First-principles data

[PBEsol on HSE06 geometries] ordered Hf0.5Zr0.5O2 in Pc, monoclinic, magnesium on the hafnium site neighboring tungsten on the hafnium site, polar orthorhombic phase, Hf and Zr in alternate (001) planes, charge +1, spin 1/2, about C1 symmetry, nucleus: Zr with 7 O at 2.02 to 2.28 Å, 2.28 Å from the atom with the most spin (remark: the isotropic part lacks core polarization): b(⁹¹Zr) (axial hf coupling, A∥ = a + 2b) = -0.06 MHz
[HSE06] monoclinic ZrO2 in P21/c, monoclinic, palladium on the zirconium site, charge +1, spin 1/2, about C1 symmetry, nucleus: Zr with 7 O at 2.05 to 2.36 Å, 2.36 Å from the atom with the most spin (remark: hardly checked against measurements for such a metal; a lower, rearranged state exists; the isotropic part lacks core polarization): b(⁹¹Zr) (axial hf coupling, A∥ = a + 2b) = 0.40 MHz